DFT results

Ag8Ga7MoO16 in R-3m by HSE06 hybrid DFT => heat of formation -1.25 eV per atom
DyAsTe in Pnma by r2SCAN+rVV10 => heat of formation -1.40 eV per atom
Er2UCo2 in C2/m by r2SCAN meta-GGA => heat of formation -0.17 eV per atom
ordered Mg0.9375Zn0.0625B9N in R3m by r2SCAN meta-GGA => heat of formation -0.42 eV per atom
Hf5Te4 in I4/m by r2SCAN meta-GGA => heat of formation -0.72 eV per atom
RuHfGe2 in Pbam by r2SCAN meta-GGA => heat of formation -0.58 eV per atom
Ti6C2N in C2/m by r2SCAN meta-GGA => heat of formation -0.97 eV per atom
benitoite-type TiBaSi3O9, spin polarization neglected by r2SCAN+U => heat of formation -3.27 eV per atom
In2CuAsS2 in I-4m2 by r2SCAN+rVV10 => heat of formation -0.51 eV per atom
In2Ru3W in Cmmm by r2SCAN meta-GGA => heat of formation -0.03 eV per atom
ordered CuInSe1.5S0.5 in C2 by r2SCAN meta-GGA => heat of formation -0.58 eV per atom
Zr4Sb3 in I-43d by r2SCAN meta-GGA => heat of formation -0.79 eV per atom
PtMg15S16 in Im-3m by r2SCANh => heat of formation -1.57 eV per atom
RhZnNa2O4 in P2/m by HSE06 hybrid DFT => heat of formation -1.30 eV per atom
ordered YAs0.5P0.5 in R-3m by r2SCAN meta-GGA => heat of formation -1.84 eV per atom
ordered BiSbTe1.5Se1.5 in R3m by r2SCAN+rVV10 => heat of formation -0.29 eV per atom
Ca8La8Co7RhNb8O48 in P1 by r2SCAN+U => heat of formation -3.02 eV per atom
CoZn2TeO6 in R3 by r2SCAN+U => heat of formation -1.45 eV per atom
Ag2CaTe2 in P-3m1 by HSEsol => heat of formation -0.83 eV per atom
In5Rh2Ba in Immm by r2SCAN meta-GGA => heat of formation -0.53 eV per atom
MgAg2GeSe4 in I-4 by r2SCAN+rVV10 => heat of formation -0.52 eV per atom
Sn6NiBa2 in P-3m1 by r2SCAN meta-GGA => heat of formation -0.47 eV per atom
BiPd2BaSb in P2_1/m by r2SCAN+rVV10 => heat of formation -0.81 eV per atom
MgAgSb in I-4c2 by r2SCAN+rVV10 => heat of formation -0.25 eV per atom